First-principles data

We ran rev-vdW-DF2 on the reaction H2O* + F* → HF* + OH* on Co(0001) (remark: not checked against measurements) and found that its reaction energy (each species adsorbed separately) is 0.21 eV. We ran ωB97M-V without VV10//ωB97X-D3(BJ) on gaseous Hf(GeH3)Cl3 (name: trichloro(germyl)hafnium) (remark: not checked against measurements) and found that its mean static electronic polarizability is 17.6 Å³. When a recoil event initiated on the nitrogen sublattice of silicon nitride (β-Si3N4, 182-atom supercell, T = 0 K, single 17.2 eV recoil event, site not on a 3-fold axis, coordinated by 3 Si, initial velocity ≈3° from [-1010] and 55° from the vector to a bonded atom, N lying 4.1 Å along and 0.5 Å off the recoil line) is calculated with HSE06 on r2SCAN geometries (remark: not checked against measurements), the energy stored in the relaxed damage is 10.40 eV. We ran HSE06 on the (F_O–W_Hf) defect complex in HZO in No. 7 (atomically ordered alloy, global-minimum geometry for each charge state q) (remark: the supercell may bias an open shell's anisotropy; not checked against measurements) and found that its lowest principal value of the elastic dipole (positive if it expands the crystal) (charge -1, Fermi level at the valence band top) is 3.1 eV, its middle principal value of the elastic dipole (positive if it expands the crystal) (charge -1, Fermi level at the valence band top) is 7.3 eV and its highest principal value of the elastic dipole (positive if it expands the crystal) (charge -1, Fermi level at the valence band top) is 10.9 eV.